{"compound": "La4SbP3", "space_group": "Pm-3m, no. 221", "method": "hybrid DFT (HSE06)", "theoretical band gap [eV]": 0.2}
{"compound": "lithium oxide (Li2O)", "space_group": "Fm-3m, no. 225", "system": "+2.4% biaxial strain in the (111) plane", "method": "HSE06@PBE", "theoretical band gap [eV]": 6.5, "measured": "unstrained Li2O (Fm-3m): band gap 8.0 eV (single crystal)"}
{"compound": "lithium barium fluoride (LiBaF3)", "space_group": "Pm-3m, no. 221", "system": "+3% uniaxial strain along [001], other dimensions held", "method": "DFT (PBEsol)", "theoretical band gap [eV]": 6.4, "measured": "unstrained LiBaF3 (Pm-3m): band gap 9.8 eV"}
{"compound": "In2GaP2As", "space_group": "I-4m2, no. 119", "method": "HSE06@PBE", "theoretical band gap [eV]": 1.1}
{"compound": "thallium tantalum oxide (Tl3TaO4)", "space_group": "I-43m, no. 217", "method": "HSE06@PBE", "theoretical band gap [eV]": 3.4}
{"compound": "CsCl-type IrAl", "system": "-1% biaxial strain in the (001) plane", "method": "optB86b-vdW", "theoretical band gap [eV]": 0.0}
{"compound": "TiSi2C3", "space_group": "I-4m2, no. 119", "system": "+3% biaxial strain in the (001) plane", "method": "DFT (PBE)", "theoretical band gap [eV]": 0.9}
{"compound": "AlBAs2", "space_group": "P-4m2, no. 115", "system": "-1% biaxial strain in the (001) plane", "method": "PBEsol+SOC", "theoretical band gap [eV]": 0.3}
{"compound": "gallium aluminum phosphide (Ga3AlP4)", "space_group": "P-4m2, no. 115", "system": "on the lattice of Ga3AlAs4", "method": "GLLB-SC", "theoretical band gap [eV]": 2.2}
{"compound": "Na2HgO2", "space_group": "I4/mmm", "method": "PBEsol+D3", "theoretical band gap [eV]": 1.7}
{"compound": "Al2PSb", "space_group": "P-4m2, no. 115", "system": "-2% uniaxial strain along [100]", "method": "DFT (PBE)", "theoretical band gap [eV]": 0.5}
{"compound": "marcasite-type FeSe2", "space_group": "Pnnm, no. 58", "system": "+2.4% biaxial strain in the (100) plane", "method": "GW (G0W0@PBE)", "theoretical band gap [eV]": 0.5, "measured": "unstrained FeSe2 (orthorhombic, Pnnm): band gap 1.0 eV"}
{"compound": "antiperovskite La3InN", "space_group": "Pm-3m, no. 221", "method": "rev-vdW-DF2", "theoretical band gap [eV]": 0.0}
{"compound": "calcium fluoride (CaF2)", "space_group": "Fm-3m, no. 225", "system": "-1% biaxial strain in the (111) plane", "method": "PBE+D3", "theoretical band gap [eV]": 7.2, "measured": "unstrained CaF2 (fluorite, Fm-3m): band gap 12.11 eV (298 K)"}
{"compound": "L10 AuCu", "space_group": "P4/mmm", "system": "+1% biaxial strain in the (001) plane", "method": "DFT (r2SCAN)", "theoretical band gap [eV]": 0.0}
{"compound": "antifluorite Li2Te", "space_group": "Fm-3m", "system": "+2.4% uniaxial strain along [111]", "method": "hybrid DFT (HSE06)", "theoretical band gap [eV]": 3.7}
{"compound": "potassium magnesium iodide (K2MgI4)", "space_group": "I4/mmm, no. 139", "method": "DFT (PBEsol)", "theoretical band gap [eV]": 2.5}
{"compound": "quartz (SiO2)", "space_group": "P3121, no. 152", "system": "+2% biaxial strain in the (0001) plane", "method": "DFT (LDA)", "theoretical band gap [eV]": 5.6, "measured": "unstrained SiO2 (quartz, P3121): band gap 9.0 eV (approximate)"}
{"compound": "CsCl-type PdMg", "space_group": "Pm-3m", "method": "DFT (PBE)", "theoretical band gap [eV]": 0.0}
{"compound": "A-type La2O3", "system": "+0.5% uniaxial strain along [11-20]", "method": "SCAN", "theoretical band gap [eV]": 4.2, "measured": "unstrained La2O3 (P-3m1): band gap 6.0 eV (approximate)"}
{"compound": "zinc-blende BN", "system": "+3% biaxial strain in the (110) plane", "method": "GW (G0W0@PBE)", "theoretical band gap [eV]": 5.7, "measured": "unstrained BN (zincblende, F-43m): band gap 6.4 eV (300 K, indirect)"}
{"compound": "zinc selenide (ZnSe)", "system": "-0.8% uniaxial strain along [001]", "method": "HSE06@PBE", "theoretical band gap [eV]": 2.4, "measured": "unstrained ZnSe (zincblende, F-43m): band gap 2.67 eV"}
{"compound": "antifluorite Na2Se", "method": "hybrid DFT (HSE06)", "theoretical band gap [eV]": 3.0}
{"compound": "CsO3Cl", "space_group": "R3m, no. 160", "method": "hybrid DFT (HSE06)", "theoretical band gap [eV]": 7.0}
{"compound": "TiVC2", "space_group": "P4/mmm", "system": "on the lattice of TiNbC2", "method": "DFT (PBEsol)", "theoretical band gap [eV]": 0.0}
{"compound": "tungsten germanide (W2Ge3)", "space_group": "I4/mmm, no. 139", "method": "DFT (r2SCAN)", "theoretical band gap [eV]": 0.0}
{"compound": "BaMg2Si2", "space_group": "I4/mmm", "method": "optB88-vdW", "theoretical band gap [eV]": 0.0}
{"compound": "zinc-blende SiC", "method": "PBEsol+D3(BJ)", "theoretical band gap [eV]": 1.3, "measured": "band gap 2.2 eV (3C, bulk)"}
{"compound": "hafnium zirconium molybdenum nitride (HfZrMo2N4)", "space_group": "P4/mmm, no. 123", "method": "DFT (LDA)", "theoretical band gap [eV]": 0.0}
{"compound": "potassium mercury oxide (K2HgO2)", "space_group": "I4/mmm, no. 139", "method": "GLLB-SC", "theoretical band gap [eV]": 4.7}
{"compound": "VW", "space_group": "Pm-3m", "method": "DFT (PBEsol)", "theoretical band gap [eV]": 0.0}
{"compound": "rock-salt SrO", "space_group": "Fm-3m, no. 225", "method": "DFT (LDA)", "theoretical band gap [eV]": 3.1, "measured": "band gap 5.7 eV"}